formula; space group; system; theory; remark; isotropic ⁶⁹Ga hyperfine coupling a [MHz]; axial ⁶⁹Ga hyperfine coupling b (A∥ = a + 2b) [MHz]
wurtzite gallium mononitride; P63mc; point defect Ni(i), charge +1, spin 1/2, about Cs symmetry, nucleus: Ga with 4 N at 1.93 to 1.95 Å, 3.84 Å from the atom with the most spin; r²SCAN on HSE06 geometries; "the isotropic part lacks core polarization; in a test radical the isotropic part was over 25% off the all-electron value"; -17.2; -0.68